First-principles data

We ran r²SCAN-D4//ωB97X-D3(BJ) on gaseous Mg(allyl) (name: (allyl)magnesium) (remark: not checked against measurements) and found that its vertical ionization potential is 6.92 eV, its AIE is 6.78 eV, its vertical electron affinity EA_v is 0.74 eV, its EA (adiabatic) is 0.83 eV and its first VDE of the corresponding monoanion is 1.44 eV.
We ran transition-state theory on HSE06-D3(BJ)//r²SCAN+rVV10 on the reaction O-SiH(NMe2)2* + H2O → O-SiH(NMe2)(OH)* + HNMe2 (co-reactant's ligand exchange; following O-H* + SiH(NMe2)3 → O-SiH(NMe2)2* + HNMe2; the grafted Si is bonded to one O of the surface) on amorphous SiO2 with 4.1 OH per nm² (1.45 nm² cell) (remark: r2SCAN+rVV10 missed its lab check on barriers; a higher saddle may lie on the way; one patch of a glass that a learned potential made) and found that its log10[k(300 °C)/s⁻¹], starting from the adsorbed state is 8.8 and its log10[k(400 °C)/s⁻¹], starting from the adsorbed state is 9.5.
We ran PBEsol on the band of the wag of NH2 bonded to Si (mixed with the Si-N stretch of NH2 bonded to Si; the higher in wavenumber of 2 such; one mode per cell) at the reacting site after the step N-H* + MoO2Cl2 → N-MoO2Cl* + HCl on fully passivated Si(100)-2×1 with one NH₂ on each dimer atom along one side of the row and one H on each along the other (1.2 nm² supercell) (remark: not checked against measurements; the product may have lower forms) and found that its surface-normal component of the infrared intensity per cell is 16 km/mol.
When the ligand transfer F* + BCl3 → Cl* + BFCl2, which hands Cl to a top La atom (originally bonded to 9 F) on LaF₃(0001) surface (surface unit cell of 1.33 nm²) is calculated with ωB97M-V//r²SCAN+rVV10 (remark: r2SCAN+rVV10 missed its lab check on barriers), the barrier height measured from the adsorbed state is 0.45 eV, the energy of the transition state relative to the isolated reactants is -0.96 eV, the ETS − E_products(ads) is 0.37 eV and the max_(i<j) (Ej − Ei) along the reaction path, including desorption is 0.57 eV.
When the isolated neutral B–Sn diatomic system (lowest electronic state found, relative to the separated-atom limit) is calculated with scalar-relativistic Hartree-Fock (remark: not checked against measurements), the V(r = 0.9 Å) is 74.80 eV, the V(r = 1 Å) is 49.42 eV, the V(r = 1.1 Å) is 33.32 eV, the V(r = 1.2 Å) is 22.60 eV, the V(r = 1.3 Å) is 15.20 eV and the V(r = 1.4 Å) is 9.922 eV.
We ran ωB97M-V//ωB97X-D3(BJ) on the gas-phase ion-pair formation e⁻ + Ir(CO)(N2) → Ir(CO)⁻ + N2⁺ + e⁻ (remark: not checked against measurements; unsure, as CCSD(T) disagrees; includes a large, rough spin-orbit shift) and found that its thermochemical threshold Eth(0 K) is 16.13 eV.
When gaseous P(CF3)2 (name: bis(trifluoromethyl)phosphorus) is calculated with ωB97M-V//ωB97X-D3(BJ), the P 3p character of the orbital vacated on vertical ionization is 88 %, the F 2p character of the orbital vacated on vertical ionization is 7 % and the RMS radius of the vertically ionized orbital is 1.4 Å.
When gaseous RhOCl2⁺ (triplet, cation of: dichlorooxorhodium) is calculated with ωB97X-D3(BJ) (remark: a ground state's spin is unsure), the harmonic frequency ω_1 (of 6 modes, lowest first) is 74 cm-1, the harmonic frequency ω_2 (of 6 modes, lowest first) is 108 cm-1, the harmonic frequency ω_3 (of 6 modes, lowest first) is 230 cm-1, the harmonic frequency ω_4 (of 6 modes, lowest first) is 450 cm-1, the harmonic frequency ω_5 (of 6 modes, lowest first) is 512 cm-1 and the harmonic frequency ω_6 (of 6 modes, lowest first) is 1026 cm-1.